Simulation summary

We ran GGA-PBEsol on TiSSe (P-6m2) (P-6m2 order with 50% unlike pairs) (remark: doubtful: it includes the strain energy of another functional's geometry) and found that its energy relative to the P-6m2 ordering with 0% unlike pairs is -7.759 meV per atom.
When SSeW (P-6m2) (P-6m2-ordered, unlike-pair fraction 7%) is calculated with PET-OMAD-S+D3(BJ) (machine-learned potential), the energy relative to the P-6m2 ordering with 0% unlike pairs is -3.531 meV per atom.
We ran LDA on ordered Ge0.5Si0.5C (P-6m2) (P-6m2-ordered, unlike-pair fraction 50%) (remark: doubtful: it includes the strain energy of another functional's geometry) and found that its energy relative to the P-6m2 ordering with 0% unlike pairs is -28.66 meV per atom.